When positive charge carriers (holes) in ZnBe3Te4 in P-43m, cubic is calculated with HSE06 + spin-orbit coupling, the thermopower at 600 K for a doping level of 1e+18 cm⁻³ is 542 μV K⁻¹, the thermopower at 600 K for a doping level of 1e+19 cm⁻³ is 345 μV K⁻¹, the thermopower at 600 K for a doping level of 1e+20 cm⁻³ is 164 μV K⁻¹ and the thermopower at 600 K for a doping level of 1e+21 cm⁻³ is 54 μV K⁻¹. When BaCaGaF7 in P2/c, monoclinic is calculated with r²SCAN, the average on-site IFC (Ba) is 92 N/m, the average on-site IFC (Ca) is 144 N/m, the average on-site IFC (Ga) is 392 N/m and the average on-site IFC (F) is 113 N/m. We ran r²SCAN on Be(OH)2 in P212121, orthorhombic (calculated at 300 K) and found that its lattice thermal conductivity along the a axis is 12 W/m·K, its b-direction phonon thermal conductivity kph is 13 W/m·K and its κ_lat (c axis) is 10 W/m·K. We ran r²SCAN on beta-ZnMoO4 (calculated at 300 K) and found that its 100 × F_cubic/F_harmonic at classical thermal displacements is 15, its percentage contribution of four-phonon processes to the scattering of heat-carrying phonons is 11 and its percentage of lattice thermal conductivity from wave-like tunnelling is 12. When SrGaSbO in P63mc, hexagonal is calculated with r²SCAN, the C11 is 114 GPa, the C12 is 41.4 GPa, the C13 is 23.9 GPa, the C33 is 78.7 GPa and the C44 is 25.8 GPa. We ran r2SCAN + spin-orbit coupling on positive charge carriers (holes) in BaMg2Hf2O7 in I4/mmm, tetragonal and found that its thermopower at 300 K for a doping level of 1e+18 cm⁻³ is 655 μV K⁻¹, its thermopower at 300 K for a doping level of 1e+19 cm⁻³ is 457 μV K⁻¹, its thermopower at 300 K for a doping level of 1e+20 cm⁻³ is 261 μV K⁻¹ and its thermopower at 300 K for a doping level of 1e+21 cm⁻³ is 82 μV K⁻¹. We ran HSE06 + spin-orbit coupling on n-type conduction in Sr3In5 in Cmcm, orthorhombic and found that its thermopower at 300 K for a doping level of 1e+18 cm⁻³ is 5 μV K⁻¹, its thermopower at 300 K for a doping level of 1e+19 cm⁻³ is 5 μV K⁻¹, its thermopower at 300 K for a doping level of 1e+20 cm⁻³ is 6 μV K⁻¹ and its thermopower at 300 K for a doping level of 1e+21 cm⁻³ is 13 μV K⁻¹. When 4H-BaRhO3 in P63/mmc, hexagonal is calculated with r²SCAN (remark: has imaginary modes; may be too low, without LO-TO splitting), the highest phonon frequency ω_max is 623 cm^-1. When BaAg2SiSe2S2 in C2, monoclinic is calculated with r2SCAN+rVV10 and r2SCAN, the C44 is 22.3 GPa, the C55 is 21.4 GPa, the C66 is 22.1 GPa, the C15 is -11.3 GPa, the C25 is -9.5 GPa and the C35 is -13.1 GPa. When Ba2SnTe2S2 in P21/m, monoclinic (calculated at 300 K) is calculated with r2SCAN+rVV10, the lattice thermal conductivity is 0.77 W/m·K, the isotopically pure lattice thermal conductivity is 0.78 W/m·K, the lattice thermal conductivity of a polycrystal with 100 nm grains is 0.62 W/m·K, the lattice thermal diffusivity is 0.64 mm²/s, the volumetric heat capacity at constant volume is 1.19 MJ/(m³ K) and the anharmonic phonon linewidth as a percentage of phonon frequency (weighted by heat capacity) is 3.2. We ran r²SCAN on thenardite-type Cd2SiO4 (calculated at 300 K) and found that its phonon thermal conductivity in the a direction inside one 100 nm grain is 2.4 W/m·K, its grain-interior phonon thermal conductivity parallel to b at 100 nm grain size is 2.4 W/m·K and its lattice contribution to the thermal conductivity along c within one grain of size 100 nm is 3.1 W/m·K. We ran r²SCAN on B2SeS2 in I41md and found that its dominant Raman mode frequency is 414 cm^-1, its area percentage of the strongest Raman peak is 34, its scattering efficiency of the strongest Raman line is 600 ×10⁻⁹ per cm per sr, its Raman efficiency (total) is 1800 ×10⁻⁹ per cm per sr and its Tr(ε∞)/3 is 6.17.